* monoclinic La₃Y₂ScTe₆ in #12, neutral antisite Te on the Y sublattice, 36-site supercell: PBEsol near-Fermi-level density of states (DOS, window half-width ≈ 0.4 eV) 0.595 states/eV per atom
* orthorhombic CoNi₃Cu₂Al₆ in #38, neutral Ni vacancy (site 3 of 3), 24-site supercell: PBEsol near-Fermi-level density of states (DOS, window half-width ≈ 0.4 eV) 0.408 states/eV per atom
* rhombohedral Y₃Sc₅S₈ in #166: AM05 near-Fermi-level density of states (DOS, window half-width ≈ 0.4 eV) 0.517 states/eV per atom
* Ta3B2 in P4/mbm, Ga substituting for B, 12.5% Ga: LDA (remark: doubtful: the average over energy may be far from the value at the Fermi level itself, and can even change the other way) near-Fermi-level density of states (DOS, window half-width ≈ 0.4 eV) 0.306 states/eV per atom
* Ti3Nb2C4 in C2/m, B substituting for C (next to 1 Nb and 5 Ti), 1 in 12: r²SCAN near-Fermi-level density of states (DOS, window half-width ≈ 0.4 eV) 0.330 states/eV per atom
* tetragonal LaMn₂GeSi in #107, Re on the Mn site, substitution level 1/10: r²SCAN near-Fermi-level density of states (DOS, window half-width ≈ 0.4 eV) 0.555 states/eV per atom, electron spin polarization in an energy window around EF -27.98 %, net spin magnetization integrated over the cell 33.98 μB, maximum spin magnetic moment on a single atom 3.879 μB
* monoclinic Sr₃Ag₂Ga₇ in #12, neutral Ga vacancy (site 1 of 3), 36-site supercell: HSE06 near-Fermi-level density of states (DOS, window half-width ≈ 0.4 eV) 0.352 states/eV per atom
* orthorhombic Ba₂Au₄ZnGa₃ in #21, Si on the Ga site (4-fold site), substitution level 1/9: vdW-DF-cx near-Fermi-level density of states (DOS, window half-width ≈ 0.4 eV) 0.487 states/eV per atom
* monoclinic Hf₂ZrAgN in #10, As on the N site, substitution level 1/6: TM near-Fermi-level density of states (DOS, window half-width ≈ 0.4 eV) 0.558 states/eV per atom
* CrB-type NbB: r2SCAN+D3(BJ)+SOC near-Fermi-level density of states (DOS, window half-width ≈ 0.4 eV) 0.225 states/eV per atom
* orthorhombic ZrIrAs in #44, neutral As interstitial, 24-site supercell: vdW-DF-cx near-Fermi-level density of states (DOS, window half-width ≈ 0.4 eV) 0.409 states/eV per atom
* Hf2Ti2SSe7 in P3m1, Sc substituting for Ti (site 2 of 2), 25% Sc: rVV10 (remark: doubtful: the average over energy may be far from the value at the Fermi level itself, and can even change the other way) near-Fermi-level density of states (DOS, window half-width ≈ 0.4 eV) 0.297 states/eV per atom
* Mg2NiCu3 in R-3m, Ca substituting for Mg, 1 in 8: BLYP near-Fermi-level density of states (DOS, window half-width ≈ 0.4 eV) 0.381 states/eV per atom
* orthorhombic WIrRh₂ in #38, Mo on the W site (site 2 of 2), substitution level 1/8: r2SCAN+SOC near-Fermi-level density of states (DOS, window half-width ≈ 0.4 eV) 0.665 states/eV per atom
* trigonal ZrNb₂Si₂C₅ in #156, B on the C site (next to 4 Nb), substitution level 1/20: AM05 near-Fermi-level density of states (DOS, window half-width ≈ 0.4 eV) 0.294 states/eV per atom
* La3Rh9P2 in P-3m1, neutral La vacancy (site 2 of 2), 28-atom cell: vdW-DF near-Fermi-level density of states (DOS, window half-width ≈ 0.4 eV) 0.808 states/eV per atom